r²SCAN predicts that V6IrGe [Pm-3, cubic] has an interband ε2 (0.5 eV) of 109, an interband ε2 (0.75 eV) of 47, an interband ε2 (1 eV) of 57, an interband ε2 (1.25 eV) of 59, an interband ε2 (1.5 eV) of 51 and an interband ε2 (2 eV) of 33. r2SCAN+U gives CuFe2H2As2O10 [P-1, triclinic] a net magnetic moment of 0.00 μB per atom. r²SCAN gives SrPdAgSi2 [I-4m2, tetragonal] a wavelength (dip in reflectance) of 420 nm and a reflectance (dip in reflectance) of 32 %. r2SCAN+rVV10 gives La6IrI10 [P-1, triclinic] an electrons per atom (filled shells, La 5d) of 2.0, a band centre from the valence band top (filled shells, La 5d) of -3.08 eV, an electrons per atom (filled shells, La 4f) of 0.2, a band centre from the valence band top (filled shells, La 4f) of -2.80 eV, an electrons per atom (filled shells, Ir 5d) of 7.7 and a band centre from the valence band top (filled shells, Ir 5d) of -2.98 eV. r2SCAN+rVV10 gives MgAuBi [F-43m] an absorption of a small sphere in water (400 to 700 nm) of 9.4 μm²/μm³ and an absorption of a small sphere in water (700 to 1350 nm) of 6.9 μm²/μm³. r²SCAN gives La2NiGa7 [I41md] a mean Bader charge (La) of 1.47 e, a mean Bader charge (Ni) of -0.71 e and a mean Bader charge (Ga) of -0.32 e. r²SCAN gives Aurivillius-phase Bi2W2O9 [Pbcn, orthorhombic] a field gradient Vzz (Bi) of -41.1 ×10²¹ V/m², a field gradient's asymmetry (Bi) of 0.45, a quadrupole coupling size (Bi) of 420 MHz, a highest NQR line (Bi) of 68.8 MHz, a field gradient Vzz (W) of -27.7 ×10²¹ V/m² and a field gradient's asymmetry (W) of 0.50. r2SCAN+U predicts that Li2Cr2Si4O11 [P-1, triclinic] has an energy above hull of 51 meV/atom and a density of 3.16 g/cm³. r²SCAN predicts that Sc3CuGa3 [C2/m] has a mean Bader basin volume (Sc) of 12.4 Å³, a mean Bader basin volume (Cu) of 18.2 Å³ and a mean Bader basin volume (Ga) of 24.6 Å³. r2SCAN+rVV10 predicts that Sr2ZnBiP [Cmc21] has an elastic constant (C44) of 14.7 GPa, an elastic constant (C55) of 36.1 GPa and an elastic constant (C66) of 31.8 GPa. r²SCAN predicts that LiAcBiH [P3m1, trigonal] has a hole mass (in the ab plane) of 0.99 m_e and a hole mass (along c) of 3.1 m_e. r²SCAN predicts that Sr3In2Ga2 [C2/m, monoclinic] has an absorption of a small sphere in water (400 to 700 nm) of 23 μm²/μm³ and an absorption of a small sphere in water (700 to 1350 nm) of 6.1 μm²/μm³. r2SCAN+rVV10 shifted to the HSE06 gap predicts that C9H10O4 [P-1, triclinic] has a refractive index at long wavelengths of 1.77, an electronic permittivity of 3.14, a refractive index at 589 nm of 1.83, a birefringence at long wavelengths of 0.466, a birefringence at 589 nm of 0.547 and a Abbe number of 18. r2SCAN+rVV10 gives La6AsTe3S2 [C2/m, monoclinic] a states at the Fermi level per eV per atom of its element (S 3p) of 0.031. r²SCAN gives Fe3Pd4 [C2/m, monoclinic] a states at the Fermi level per eV per atom of its element (Fe 3d) of 0.61 and a states at the Fermi level per eV per atom of its element (Pd 4d) of 0.24. r2SCAN+U gives FeSbO4 [I-4m2, tetragonal] a nearest neighbours (Sb–O) of 1.96 Å and a nearest neighbours (Fe–O) of 2.01 Å. r2SCAN+rVV10 shifted to the HSE06 gap predicts that La7TcBr12 [R-3, rhombohedral] has a calculated onset above band gap of 0.00 eV, an onset of direct absorption at 10 per μm of 0.42 eV, a direct absorption at 589 nm of 11 per μm and an efficiency of an ideal solar cell 0.5 μm thick by direct absorption of 9.1 %. r²SCAN predicts that Ta5Ge3B [P63/mcm, hexagonal] has an electrons per atom (filled shells, Ta 5d) of 4.1, a band centre from the Fermi level (filled shells, Ta 5d) of -3.31 eV, an electrons per atom (filled shells, Ge 4s) of 1.2, a band centre from the Fermi level (filled shells, Ge 4s) of -10.25 eV, an electrons per atom (filled shells, Ge 4p) of 2.9 and a band centre from the Fermi level (filled shells, Ge 4p) of -4.45 eV. r2SCAN+rVV10 predicts that Ba3SnN [P63/mmc] has a field gradient Vzz (Ba) of 8.22 ×10²¹ V/m², a field gradient's asymmetry (Ba) of 0.51, a quadrupole coupling size (Ba) of 46.9 MHz, a highest NQR line (Ba) of 24.4 MHz, a field gradient Vzz (Sn) of 4.11 ×10²¹ V/m² and a field gradient's asymmetry (Sn) of 0.00. r²SCAN predicts that Ba2Ni2Al [C2/c] has a states at the Fermi level of 0.55 per eV per atom. r²SCAN predicts that LiPuO2(PO4) [P-1] has an energy above hull of 0.0 meV/atom, a cohesive energy of 5.43 eV/atom, a density of 5.28 g/cm³ and a formation energy with spin-orbit coupling of -2.655 eV/atom. r²SCAN predicts that Hf3FeZn2 [Cmmm] has a field gradient Vzz (Fe) of -0.57 ×10²¹ V/m² and a field gradient's asymmetry (Fe) of 0.25. r²SCAN gives Y4Pt3Ag [R-3m] a states at the Fermi level per eV per atom of its element (Y 4d) of 0.62, a states at the Fermi level per eV per atom of its element (Pt 5d) of 0.23 and a states at the Fermi level per eV per atom of its element (Ag 4d) of 0.053. r²SCAN gives BiBSe3O9 [P21/c, monoclinic] a volume of 13.6 Å³ per atom. r²SCAN gives VAl [P21/m, monoclinic] a field gradient Vzz (V) of 3.63 ×10²¹ V/m², a field gradient's asymmetry (V) of 0.69, a quadrupole coupling size (V) of 4.57 MHz, a highest NQR line (V) of 0.930 MHz, a field gradient Vzz (Al) of 1.11 ×10²¹ V/m² and a field gradient's asymmetry (Al) of 0.71. r²SCAN gives NiPd2Pt2 [R-3m] a states at Fermi level with spin-orbit coupling of 0.93 per eV per atom. r²SCAN gives VWMo [Amm2] an interband ε2 (3 eV) of 20 and an interband ε2 (5 eV) of 19. r²SCAN predicts that Li8OsO6 [P-1] has a mean Bader basin volume (Li) of 2.8 Å³, a mean Bader basin volume (Os) of 12.4 Å³ and a mean Bader basin volume (O) of 15.1 Å³. r2SCAN+U gives PuZrF6 [R-3m, rhombohedral] a sizes of spin moments (with spin-orbit coupling, Pu) of 4.94 μB and a net spin moment (with spin-orbit coupling) of 5.86 μB per formula unit. r²SCAN gives Ti4NbRu5 [P4/mmm, tetragonal] a field gradient Vzz (Nb) of 2.02 ×10²¹ V/m², a field gradient's asymmetry (Nb) of 0.00, a quadrupole coupling size (Nb) of 15.6 MHz and a highest NQR line (Nb) of 2.60 MHz. r²SCAN predicts that CaSc2Pd3 [P4/mmm, tetragonal] has a nearest neighbours (Sc–Pd) of 2.77 Å and a nearest neighbours (Ca–Pd) of 3.14 Å. r²SCAN predicts that V2Fe3Si [P63/mmc, hexagonal] has a states at the Fermi level per eV per atom of its element (V 3d) of 1.50, a states at the Fermi level per eV per atom of its element (Fe 3d) of 0.74 and a states at the Fermi level per eV per atom of its element (Si 3p) of 0.15.